Computed values

When an In atom (bonded to 6 O; 2.56 Å from the defect) at interstitial H (charge -1; as a hydroxyl; nearest metals Zn at 2.2 Å, In at 2.6 Å, Ga at 2.6 Å, In at 2.7 Å and In at 2.8 Å) in amorphous phase of InGaZnO₄ (3 K/ps quench) is calculated with LAK on r2SCAN geometries (remark: such values missed their lab check, which had only other elements; a learned potential made the glass; metals trap two of the electrons, and in HSE06 such forms are almost never as stable as charge +1; includes a lasting rearrangement of the glass), the ¹¹⁵In C_Q is 60 MHz.